First-principles data

| crystal | space group | case | functional | remark | result |
|---|---|---|---|---|---|
| GaAlSb2 | No. 115 | F(i), ordered alloy | DD-RSH-CAM | a charge may not be stable; a lower state may be missing; a further charge may be stable; this method missed its lab check | maximum stable charge state, q_max 1 e; lowest stable charge state q -1 e |
| ordered inverse spinel zinc orthostannate | No. 91 | Li(Zn), Wyckoff 4a site, 6-fold coordinated by O, mean neighbour distance 2.12 Å | DD-RSH-CAM | the carriers may be the host's own; a charge may not be stable; this method missed its lab check | maximum stable charge state, q_max 1 e |
| InAl3P4 | No. 215 | Au(In), ordered alloy | hybrid DFT (HSE06) | - | maximum stable charge state, q_max 1 e; lowest stable charge state q -2 e |
| MgZn7Se8 | No. 216 | As(Se), ordered alloy, 16e, Zn×4 at 2.47 Å on average | r2SCAN with HSE06 band edges | this method missed its lab check | maximum stable charge state, q_max 1 e; lowest stable charge state q -1 e |
| In3AlAs4 | P-43m | Pd on Al's site, an ordered alloy | r2SCAN+rVV10 with HSE06 band edges | a charge may not be stable | maximum stable charge state, q_max 2 e |
| Al4Sb3As | No. 215 | Br(Sb), ordered alloy | DD-RSH-CAM | - | maximum stable charge state, q_max 2 e; lowest stable charge state q 0.00 e |
| rock salt lead selenide | No. 225 | Ag(Pb) | hybrid DFT (HSE06) | this method missed its lab check | maximum stable charge state, q_max 0.00 e; lowest stable charge state q -1 e |
| rhombohedral LAO | - | Nb(La) | hybrid DFT (HSE06) | - | maximum stable charge state, q_max 2 e |
| cubic BAs | F-43m | Er on B's site | DD-RSH-CAM | a charge may not be stable | maximum stable charge state, q_max 2 e |
| Bi3SbTe6 | No. 166 | Ta(i), ordered alloy | DD-RSH-CAM | a lower state may be missing; a charge may not be stable; a further charge may be stable; this method missed its lab check | maximum stable charge state, q_max 5 e |
| gallium antimonide | - | Rh(Ga) | DD-RSH-CAM | a lower state may be missing | maximum stable charge state, q_max 0.00 e |
| zinc blende aluminum phosphide | No. 216 | Br(P) | hybrid DFT (HSE06) | a further charge may be stable | maximum stable charge state, q_max 2 e; lowest stable charge state q 0.00 e |
| tetragonal germania | - | Co(i) | r2SCAN with HSE06 band edges | a further charge may be stable; a lower state may be missing | maximum stable charge state, q_max 3 e; lowest stable charge state q 0.00 e |
| MgZn3Se4 | No. 215 | N(i), ordered alloy | hybrid DFT (HSE06) | a lower state may be missing; this method missed its lab check | maximum stable charge state, q_max 1 e; lowest stable charge state q -1 e |
| zinc-blende ZnS | F-43m | interstitial Pt | hybrid DFT (HSE06) | a lower state may be missing; a further charge may be stable; this method missed its lab check | maximum stable charge state, q_max 2 e; lowest stable charge state q 0.00 e |
| orthorhombic antimony triselenide | No. 62 | Cl(i) | hybrid DFT (HSE06) | a lower state may be missing; the guest may have taken a host atom's site; a further charge may be stable; this method missed its lab check | maximum stable charge state, q_max 3 e |